Within r²SCAN, Na₅OsO₄N (space group Cmcm) is found to have a volume of 14 Å³ per atom.
Within r²SCAN+rVV10, VP₅O₁₅ (space group P2₁/m) is found to have a mean Bader basin volume (V) of 6.7 Å³, a mean Bader basin volume (P) of 2.9 Å³ and a mean Bader basin volume (O) of 16.6 Å³.
Within r²SCAN+rVV10, BiAl₂Te₄ (space group P4/nnc) is found to have an electron density of states mass of 3.7 m_e, an effective density of conduction states at 300 K of 1.8e+20 per cm³, a distance to the next conduction band of 0.00 eV, a hole mass of 0.57 m_e, a hole density of states mass of 1.2 m_e and an effective density of valence states at 300 K of 3.4e+19 per cm³.
Ca₅AuPb₄ (space group P4/mmm) was studied in r²SCAN, where its states at the Fermi level per eV per atom of its element (Ca 3d) equals 0.25, its states at the Fermi level per eV per atom of its element (Au 5d) equals 0.036, its states at the Fermi level per eV per atom of its element (Pb 6s) equals 0.043 and its states at the Fermi level per eV per atom of its element (Pb 6p) equals 0.43.